{"compound": "Ba2Ag5BiS6", "space_group": "C2/m", "method": "WC", "remark": "doubtful: it includes the strain energy of another functional's geometry", "E_f [eV atom⁻¹]": -0.74}
{"compound": "Ag8Y(110) surface", "space_group": "I4/mmm", "system": "18.6-Å-thick slab", "method": "PBEsol", "surface energy σ [J m-2]": 1.04}